1. pristine (0001) facet of β-phase Si3N4, Ta atom (in C10H29N5Ta; bonded to 5 N, and to N of the surface) of reacted Ta(NMe2)5 (split into C8H23N4Ta (on N and Si), H (on N) and C2H6N (on Si)), coverage 0.67 per nm²: r²SCAN ΔSCF on r²SCAN+rVV10 geometries (remark: not checked against measurements; the surface is metastable, as it has a lower form; other products may be lower; less sure for a transition metal in a compound) Ta 4f7/2 CLS relative to Ta with 5 N neighbors in gaseous Ta(N(CH3)2)5 1.97 eV, initial-state part of the Ta 4f7/2 shift (relative to Ta bonded to 5 N in gaseous Ta(NMe2)5) 3.15 eV, final-state (screening) part of the Ta 4f7/2 shift (relative to Ta bonded to 5 N in gaseous Ta(NMe2)5) -1.18 eV